Calculated properties

With PBEsol, we obtain for the point defect $\mathrm{P_{O}}$ (next to 2 Cu) in dicalcium cuprate (space group Immm) (1 in 15) a substitutional energy of 5.71 eV.
With TM, we obtain for Ni$_3$Cr$_3$CaSr$_2$P$_6$ (space group F222) (remark: doubtful: it includes the strain energy of another functional's geometry) a formation enthalpy of -0.76 eV/atom.
With r2SCAN, we obtain for a film with its surfaces parallel to the (110) planes of BiFr$_3$ (about 10 Å thick) (remark: doubtful) an electronic density of states near the Fermi level (within about 0.2 eV) of 0.633 states/eV per atom.
With rev-vdW-DF2, we obtain for the point defect $\mathrm{Fe_{Mn}}$ in MnCrAs (space group P4/nmm) (1 in 8) (remark: doubtful: it includes the strain energy of another functional's geometry) a substitutional energy of 0.25 eV.
Calculations on the point defect $\mathrm{Ca_{Na}}$ in double perovskite RuLa$_2$NaO$_6$ (1 in 4) with optB88-vdW (remark: not the ground state; doubtful: it includes the strain energy of another functional's geometry) yield a substitutional energy of -2.93 eV.
Calculations on W3S4Te2 (space group Cm) with rVV10 (remark: doubtful) yield an electron band mass of 0.55 m₀.
With PBEsol, we obtain for a film with its surfaces parallel to the (110) planes of ZnAg$_2$La$_3$ (about 11 Å thick ({110} on the underlying cubic axes), with Y for the outermost La) an electronic density of states near the Fermi level (within about 0.2 eV) of 1.113 states/eV per atom.
Calculations on the point defect $\mathrm{Ag_{i}}^{×}$ in Ag$_2$NaSbBr$_6$ (space group R3) (30-atom cell) with DD-RSH-CAM yield a theoretical max. energy gap near E$_F$ of 1.704 eV, a theoretical E$_{LUMO}$ − E$_{HOMO}$ of 1.306 eV, a total spin moment m$_s$ of the cell of 1 μ_B and a largest on-site spin moment of 0.282 μ_B.
Calculations on the point defect $\mathrm{Kr_{i}}^{×}$ in V$_2$UO$_6$ (space group P$\bar{3}$1m) (27-atom cell) with PBEsol yield a maximum host-atom displacement of 2.130 Å.
Calculations on a (100) slab of Ga$_2$PdPtCa (space group P4/nmm) (8.2 Å film) with HSE06 yield an electronic density of states near the Fermi level (within about 0.2 eV) of 0.354 states/eV per atom.
With PET-OMat-S (machine-learned potential), we obtain for AlPt$_2$Hf$_2$Sb (space group I$\bar{4}$2d) a C44 of 69.97 GPa, a frequency of the highest optical mode at Γ in the computed cell of 303.0 1/cm, a Poisson's ratio from the Hill-averaged bulk and shear moduli of 0.310, an isotropic aggregate V$_P$ of 4.400 km s⁻¹, a transverse acoustic velocity v$_T$ in polycrystalline form of 2.307 km s⁻¹ and a Θ$_D$ (elastic) of 279.6 K.
With PBEsol, we obtain for a substitutional vanadium impurity at the niobium site in Ni$_5$Nb (space group F$\bar{4}$3m) (1 in 4) an electronic density of states near the Fermi level (within about 0.4 eV) of 1.008 states/eV per atom.
Calculations on a neutral Fe-on-Ni antisite (next to 4 B, 5 Fe and 6 Ni) in Fe5Ni3B4 (space group Amm2) (36-atom cell, from the pure elements) with HSE06 (remark: doubtful: it includes the strain energy of another functional's geometry) yield an energy of formation of 0.24 eV.
With HSE06, we obtain for ZnCd$_4$SeTe$_4$ (space group Cm) an atomic volume of 32.6 Å³/atom.
With HSE12s, we obtain for a (010) slab of Mg$_2$B (space group C2/m) (9.4 Å film) a theoretical VBM–CBM gap of 0.00 eV.
With PBEsol+DMFT, we obtain for RhIr$_6$V (space group P4/mmm) a largest persistent d-electron local moment in the paramagnet of 0.110 μ_B and a largest equal-time local magnetic moment of any d shell of 1.811 μ_B.
Calculations on a (11$\bar{2}$0) slab of NbTiZr$_2$N$_4$ (space group P$\bar{6}$m2) (7.6 Å film) with BEEF-vdW yield an electronic density of states near the Fermi level (within about 0.2 eV) of 0.536 states/eV per atom.
Calculations on the point defect $\mathrm{Zn_{Ga}}$ (site 4 of 5) in Ga$_5$In$_3$P$_7$As (space group Pmm2) (1 in 10) with r2SCAN yield a cell parameter a of 3.950 Å, a b of 3.979 Å, a lattice parameter c of 22.88 Å, an average distance from the dopant site to its 4 nearest neighbors of 2.400 Å and a ΔV/V (per-atom volumes) of -0.260 %.
With HSE06, we obtain for a (010) slab of Sn$_2$In$_2$Ag$_5$ (space group P$\bar{1}$) (10.1 Å film) an electron work function of 4.06 eV.
Calculations on a film with its surfaces parallel to the (100) planes of zirconium monosulfide (about 9 Å thick, with Te for the outermost S) with PBEsol yield an electronic density of states near the Fermi level (within about 0.2 eV) of 0.783 states/eV per atom.
With r2SCAN, we obtain for the point defect $\mathrm{Sn_{Ga}}$ (site 3 of 3) in Al$_5$Ga$_3$P$_4$As$_4$ (space group P1) (1 in 6) (remark: doubtful) a substitutional energy of 1.83 eV.
Calculations on Al$_7$Ni$_4$Pt$_3$ (space group P4/mmm) with MACE-MPA-0 (machine-learned potential) yield a C44 of 92.42 GPa and a Poisson's ratio from the Hill-averaged bulk and shear moduli of 0.377.
Calculations on a (100) slab of CdBeSe$_2$ (space group Pmn2$_1$) (7.8 Å film) with HISS yield a theoretical VBM–CBM gap of 3.53 eV.
Calculations on a (11$\bar{2}$0) slab of CuLuO$_2$ (space group R$\bar{3}$m) (3.4 Å film) with PBEsol yield a specific surface energy of 0.89 J m-2.
With r2SCAN+D3(BJ), we obtain for Cl substituting for S (site 4 of 4) in W3MoS4Se2Te2 (space group P3m1) (1 in 16) (remark: doubtful) a total spin moment m$_s$ of the cell of 0.025 μ_B and a largest on-site spin moment of 0.034 μ_B.
Calculations on La4PtPd3 (space group Pmm2) with PET-OMat-S (machine-learned potential) yield an atomic volume of 25.8 Å³/atom.
With HSE06, we obtain for the point defect $\mathrm{W_{Hf}}^{×}$ (site 2 of 3) in W$_3$Hf$_3$C$_4$Si$_2$ (space group P3m1) (48-atom cell) (remark: doubtful: the cells may differ in a second way, such as a distortion that only some of them made, so their differences needn't come from the stated change) an electronic density of states near the Fermi level (within about 0.4 eV) of 0.295 states/eV per atom.
Calculations on a (100) slab of Sn$_2$Nb (space group I4/mmm) (5.4 Å film) with r2SCAN+SOC yield an electron work function of 4.45 eV.
With rVV10, we obtain for a 2D slab of ZrTeS$_4$ (space group P2/m) (2 layers) (remark: doubtful) an electron band mass of 0.39 m₀.
With HSE12, we obtain for Ni substituting for Zn in Mg2LaZn3 (space group P6/mmm) (1 in 18) an electronic density of states near the Fermi level (within about 0.4 eV) of 0.360 states/eV per atom.
With rVV10, we obtain for VSnS4 (space group Pmn21) a formation enthalpy of -0.66 eV/atom.
With r2SCAN+D3(BJ), we obtain for a 2D slab of ScPoBr (space group Pmmn) (1 layer) an E$_{vac}$ − E$_{CBM}$ of 4.41 eV.